Calculated properties

With r2SCAN+rVV10, we obtain for W(110) + 28.3 O/nm² (adsorbed on the bare surface) (0.85 nm² cell) (remark: a rebuilt layer, which a real surface needn't reach; from a provisional projection) a pre-modification mean ICOHP of the W-W back bonds that survive, at surface W that becomes bonded to 1 added O of -2.33 eV and a final-state average ICOHP of the unbroken back bonds to W of surface W atoms having 1 added O neighbours of -2.24 eV.